Formula  System  Functional  Remark  Adsorption energy (negative if bound) [eV]
CF on clean Si(100)-p(2×2) with buckled dimers  molecularly adsorbed at 0.85 per nm²  HSE06-D3//r²SCAN+rVV10  the same calculation in r2SCAN+rVV10 missed its lab check; at best metastable, as a reacted form is lower in r2SCAN+rVV10  -3.38